r2SCAN meta-GGA run on Mg6Ti2VO5N4 [P2/c] finished: maximum local magnetic moment = 1.37 μ_B, J_s = 0.00 T, energetic preference for ferromagnetism over the lowest-lying alternative ordering = -231 meV per magnetic atom
r2SCAN+U run on Cs2Ni2W3O12 [C2/c] finished: maximum local magnetic moment = 1.72 μ_B, J_s = 0.00 T, energetic preference for ferromagnetism over the lowest-lying alternative ordering = -3 meV per magnetic atom
r2SCAN+U run on KMnVO4 [R-3, rhombohedral] finished: maximum local magnetic moment = 4.16 μ_B, J_s = 0.00 T, energetic preference for ferromagnetism over the lowest-lying alternative ordering = -60 meV per magnetic atom
r2SCAN meta-GGA run on La3RhO7 [Cmcm, orthorhombic] (remark: the magnetic order is undecided) finished: maximum local magnetic moment = 0.89 μ_B, J_s = 0.15 T, energetic preference for ferromagnetism over the lowest-lying alternative ordering = 1 meV per magnetic atom
r2SCAN+U run on CaNi2(VO)2(PO4)4 [Pmc21, orthorhombic] (remark: the magnetic order is undecided) finished: maximum local magnetic moment = 1.68 μ_B, J_s = 0.14 T, energetic preference for ferromagnetism over the lowest-lying alternative ordering = 0.0 meV per magnetic atom
r2SCAN+rVV10 run on Hg3TaW2S6 [Amm2] (remark: the magnetic order is undecided) finished: maximum local magnetic moment = 0.18 μ_B, J_s = 0.02 T, magnitude of the spin polarisation of the Fermi-level density of states = 34 %
r2SCAN meta-GGA run on KV6S8 [P-6, hexagonal] finished: maximum local magnetic moment = 1.85 μ_B, J_s = 0.00 T, energetic preference for ferromagnetism over the lowest-lying alternative ordering = -169 meV per magnetic atom
r2SCAN+U run on LiCr(TeO3)2 [P3, trigonal] (remark: the magnetic order is undecided) finished: maximum local magnetic moment = 2.42 μ_B, J_s = 0.09 T, energetic preference for ferromagnetism over the lowest-lying alternative ordering = -1 meV per magnetic atom